Computed values

| formula | space group | system | functional | remark | result |
|---|---|---|---|---|---|
| trigonal Zn3S2Se | No. 156 | - | MACE-MPA-0 (machine-learned potential) | - | cell volume per atom 21.3 Å^3/atom |
| rhombohedral YInSc2O6 | No. 155 | at 16 GPa | PET-OMat-S (machine-learned potential) | - | cell volume per atom 11.6 Å^3/atom |
| orthorhombic InBAsP | No. 31 | - | r2SCAN+D3(BJ) | doubtful: it includes the strain energy of another functional's geometry | heat of formation -0.09 eV/atom |
| hexagonal WCo | No. 187 | on the lattice of WRu | GGA-PBEsol | - | mean nearest-neighbour (NN) spacing 2.724 Å; average distance from the Co site to its 12 nearest neighbors 2.739 Å |